Computed values

Task: estimate the LAK on r2SCAN geometries result for an O atom (bonded to 1 In and 2 Ga; 3.87 Å from the defect) at interstitial H (charge -1; as a hydroxyl; nearest metals Ga at 2.5 Å, Zn at 2.7 Å, In at 3.0 Å, In at 3.2 Å and Zn at 3.6 Å) in amorphous InGaZnO4 (remark: such values missed their lab check; a learned potential made the glass; metals trap two of the electrons, and in HSE06 such forms are almost never as stable as charge +1; includes a lasting rearrangement of the glass).
Answer: NQCC C_Q for ¹⁷O 5.11 MHz